DFT results

Calculations on Pt2VSe6 [P2_1/m] with r²SCAN+rVV10 yield a Bader volume averaged over Pt sites of 17.3 Å^3, a Bader volume averaged over V sites of 10.0 Å^3 and a Bader volume averaged over Se sites of 25.7 Å^3.
With DFT (r2SCAN), we obtain for Cu2HfTe2Se [C2/m] a Bader volume averaged over Cu sites of 14.8 Å^3, a Bader volume averaged over Hf sites of 14.4 Å^3, a Bader volume averaged over Te sites of 34.3 Å^3 and a Bader volume averaged over Se sites of 30.5 Å^3.
With DFT (r2SCAN), we obtain for hafnium disilicide [Fddd] a Bader volume averaged over Hf sites of 13.5 Å^3 and a Bader volume averaged over Si sites of 17.2 Å^3.
With r²SCAN+U, we obtain for Li2FeBr4 [Cmmm] a Bader volume averaged over Li sites of 3.9 Å^3, a Bader volume averaged over Fe sites of 11.9 Å^3 and a Bader volume averaged over Br sites of 35.9 Å^3.